Within DFT (PBEsol), the asymmetric Σ27 35.4° (1 -4 1)/(-11 -4 5) GB in CsCl-type RuAl with Ru on Al sites (1.77 antisites per square nanometer, most stable of the structures examined) (remark: not checked against measurements) is found to have a mean energy of segregation per antisite defect from a substitutional lattice site in bulk RuAl (negative if exothermic) of -0.86 eV.